Σ19 (331)[1-10] symmetric tilt grain boundary in fcc Ir | r2SCAN | minimum Ir-Ir internuclear distance 2.53 Å